DFT results

Formula, System, Method, Remark, Result
"RuAl (CsCl prototype), Σ3 (112)[1-10] symmetric tilt grain boundary, Mg on Al site", "replacing Al at the most open boundary site, coverage of one solute atom per 0.87 nm²", r2SCAN meta-GGA, not checked against measurements; the host has moments that may be an artifact, segregation energy from a substitutional site in bulk RuAl (negative if bound) -0.31 eV
S substituting for Ru at the coincidence interface of RuAl(110) with Si-terminated 3C-SiC(111), "one impurity atom per 1.64 nm², near-coincidence match of 13:20 surface cells, in-plane rotation 16.1°, misfit accommodated by straining SiC 0.8% and -1.3%", RPBE, "not checked against measurements; an idealized interface, with no sites tried inside the SiC", segregation energy from a substitutional site in bulk RuAl (negative if bound) (most stable site) -1.33 eV